When Ca6YSe8 (space group Fm-3m) is calculated with r2SCAN, the a-axis lattice constant is 11.83 Å.